Calculated properties

Calculations on a free-standing (0001) film of 6 cation layers cut from wurtzite (P63mc) ZnO (2×2 cell, with 2 × (OH⁻ added on the positive face and H⁺ added on the negative face) per 36 Å² cell) with r2SCAN+rVV10 (remark: not checked against measurements) yield a surface stress along the cell's 6.46 Å edge (positive if tensile) of 1.18 N/m, a surface stress perpendicular to the cell's 6.46 Å edge (positive if tensile) of 1.00 N/m and a magnitude of the shear surface stress along the cell's 6.46 Å edge of 0.03 N/m.